formula; system; method; remark; result
4H-SiC(000-1), with one H on each top C atom, after replacing 12.2 H per nm² by I; reaction H(surface) + HI(g) → I(surface) + H2(g), 0.98 nm² cell; rev-vdW-DF2//r²SCAN+rVV10; "r2SCAN+rVV10 missed its lab check on metals; a rebuilt layer, which a real surface needn't reach; on the hexagonally stacked one of this polytype's two terraces"; "average ΔE of reaction over the coverage range from zero to the present coverage 1.58 eV; mean reaction energy between 9.2 nm⁻² and this coverage 1.71 eV"
Ge(100)-(2×1), with one OH and one H on each dimer, and every OH on the same side of the row, after replacing 0.8 OH per nm² by F; reaction OH(surface) + HF(g) → F(surface) + H2O(g), 1.28 nm² cell; r²SCAN+rVV10; this method missed its lab check on metals; average ΔE of reaction over the coverage range from zero to the present coverage -0.29 eV
initially bare Rh(100), after adsorbing 7.0 N per nm²; reaction N(g) → N(surface), 1.15 nm² cell; RPBE//r²SCAN+rVV10; "r2SCAN+rVV10 missed its lab check; r2SCAN+rVV10's magnetism here may be an artefact"; average ΔE of reaction over the coverage range from zero to the present coverage -5.13 eV